| Compound | Space group | Case | Theory | Remark | Result |
|---|---|---|---|---|---|
| YAg4Al8 | C2/m, #12 | neutral Ag-site vacancy, 26-atom supercell | vdW-DF3-opt1 | - | density of states within about 0.4 eV of the Fermi energy 0.321 states/eV per atom |
| Ta3AlB8 | P6/mmm, #191 | Ti substituting for Ta (site 1 of 2), 1-in-12 replacement | r2SCAN+SOC | - | density of states within about 0.4 eV of the Fermi energy 0.237 states/eV per atom |
| Zr6CoSn2 | P-62m | neutral Co-on-Zr antisite (14-fold site), 27-atom cell | r2SCAN | - | density of states within about 0.4 eV of the Fermi energy 0.876 states/eV per atom; spin polarization near EF 0.36 %; net spin magnetisation per cell 2.452 Bohr magnetons; maximum site-projected spin moment 1.992 Bohr magnetons |
| AgAl2Te4 | P-42m, #111 | neutral N interstitial, 28-atom supercell | r2SCAN | - | density of states within about 0.4 eV of the Fermi energy 0.360 states/eV per atom |
| Ca3Pt7Cu2 | C2/m, #12 | neutral Ca-site vacancy (16-fold site), 36-atom supercell | HSE06 | - | density of states within about 0.4 eV of the Fermi energy 0.387 states/eV per atom |
| Ta4NbAu | Amm2 | - | PBEsol | - | density of states within about 0.4 eV of the Fermi energy 0.874 states/eV per atom; excess enthalpy over a mechanical mixture of Cmmm Nb5Au and Cmmm Ta5Au -7.081 meV/atom |
| MgWRh6 | P4/mmm, #123 | neutral C interstitial, 32-atom supercell | r2SCAN+SOC | - | density of states within about 0.4 eV of the Fermi energy 0.681 states/eV per atom |
| HfFeP | Pnma, #62 | C substituting for P, 1-in-8 replacement | optB86b-vdW | - | density of states within about 0.4 eV of the Fermi energy 0.695 states/eV per atom |
| PtPd3Au2 | P4/mmm, #123 | neutral Au-site vacancy, 24-atom supercell | HSE06 | - | density of states within about 0.4 eV of the Fermi energy 0.805 states/eV per atom |
| PdPtGe | P63mc, #186 | Al substituting for Ge, 1-in-12 replacement | r2SCAN | - | density of states within about 0.4 eV of the Fermi energy 0.322 states/eV per atom |
| Cs2MoBr6 | Fm-3m, #225 | neutral Br-site vacancy, 36-atom supercell | r2SCAN+D3(BJ)-ATM | - | density of states within about 0.4 eV of the Fermi energy 0.350 states/eV per atom; spin polarization near EF 99.97 %; net spin magnetisation per cell 9 Bohr magnetons; maximum site-projected spin moment 1.941 Bohr magnetons |
| MnRu2As | P4/mmm, #123 | - | BEEF-vdW | - | density of states within about 0.4 eV of the Fermi energy 0.609 states/eV per atom; spin polarization near EF 55.04 %; maximum site-projected spin moment 3.294 Bohr magnetons |
| Cd4SnGe3As8 | I-4m2, #119 | - | WC | - | density of states within about 0.4 eV of the Fermi energy 0.218 states/eV per atom |
| Ta8RuAlC6 | P-6m2, #187 | Sc substituting for Ta (site 2 of 4), 12.5% Sc doping | PBEsol | - | density of states within about 0.4 eV of the Fermi energy 0.376 states/eV per atom |
| Ir5Rh4Co | P4/mmm, #123 | Ag substituting for Ir (site 2 of 3), 20% Ag doping | PBEsol+SOC | - | density of states within about 0.4 eV of the Fermi energy 1.189 states/eV per atom; net spin magnetisation per cell 1.689 Bohr magnetons; maximum site-projected spin moment 1.531 Bohr magnetons; highest atom-resolved orbital moment mL in absolute value 0.072 Bohr magnetons |
| Co8Ge5Si3 | R3, #146 | neutral Co-on-Ge antisite defect (site 3 of 3), 32-atom supercell | r2SCAN | - | density of states within about 0.4 eV of the Fermi energy 0.434 states/eV per atom; spin polarization near EF -25.44 %; net spin magnetisation per cell 6.699 Bohr magnetons; maximum site-projected spin moment 1.981 Bohr magnetons |
| NbMoO5 | P4/nmm, #129 | N substituting for O (next to 1 Nb), 1-in-20 replacement | HSE06 | - | density of states within about 0.4 eV of the Fermi energy 0.159 states/eV per atom |
| YSc5P6 | C2/m, #12 | - | N12 | - | density of states within about 0.4 eV of the Fermi energy 0.144 states/eV per atom |
| AgCu2GaS4 | Pmn21 | Cd substituting for Ga, 1 in 4 | HSE06 | - | density of states within about 0.4 eV of the Fermi energy 0.502 states/eV per atom |
| Ti4RhCo | P4/mmm, #123 | neutral Rh-site vacancy, 24-atom supercell | PBEsol | - | density of states within about 0.4 eV of the Fermi energy 0.918 states/eV per atom; spin polarization near EF -0.27 %; maximum site-projected spin moment 0.314 Bohr magnetons |
| Ni2AgCuIn8 | P422, #89 | Au substituting for Ni (site 2 of 2), 1-in-4 replacement | HSE06 | - | density of states within about 0.4 eV of the Fermi energy 0.356 states/eV per atom |
| Ti4TaNb3Te4 | I4mm, #107 | - | TM | - | density of states within about 0.4 eV of the Fermi energy 0.738 states/eV per atom |
| SrPdZnGe2 | I-4m2, #119 | - | r2SCAN+rVV10 | - | density of states within about 0.4 eV of the Fermi energy 0.312 states/eV per atom |
| Hf4GaGeC2 | P-6m2 | Cl substituting for C, 1 in 8 | r2SCAN+SOC | - | density of states within about 0.4 eV of the Fermi energy 0.340 states/eV per atom |
| Mo2CrRuN4 | P-3m1, #164 | O substituting for N (next to 3 Mo and 3 Ru), 1-in-16 replacement | PBEsol | - | density of states within about 0.4 eV of the Fermi energy 0.642 states/eV per atom; spin polarization near EF 0.42 %; net spin magnetisation per cell 0.286 Bohr magnetons; maximum site-projected spin moment 1.013 Bohr magnetons |
| A15 Ti3Ir | - | Li substituting for Ti, 1-in-24 replacement | HSE06 | doubtful: the cell isn't fully relaxed | density of states within about 0.4 eV of the Fermi energy 0.847 states/eV per atom |
| Nb3Rh | P4/mmm | - | r2SCAN | - | density of states within about 0.4 eV of the Fermi energy 0.851 states/eV per atom |
| tantalum(IV) sulfide (TaS2) | R-3m, #166 | Zn substituting for Ta, 25% Zn doping | r2SCAN+SOC | - | density of states within about 0.4 eV of the Fermi energy 0.551 states/eV per atom |
| Ti2Ni | Fd-3m, #227 | Ga substituting for Ni, 1-in-8 replacement | LDA | - | density of states within about 0.4 eV of the Fermi energy 1.452 states/eV per atom |
| Y4AgSeS2 | P2/m, #10 | Te substituting for S (site 2 of 2), 1-in-8 replacement | MS0 | - | density of states within about 0.4 eV of the Fermi energy 0.502 states/eV per atom |
| Ba3YHf2O9 | P-3m1, #164 | neutral Hf-site vacancy, 30-atom supercell | HSE06 | - | density of states within about 0.4 eV of the Fermi energy 0.749 states/eV per atom |
| Sc2Ga2Al | P4/mbm, #127 | neutral Al-on-Sc antisite defect, 30-atom supercell | r2SCAN | - | density of states within about 0.4 eV of the Fermi energy 0.439 states/eV per atom |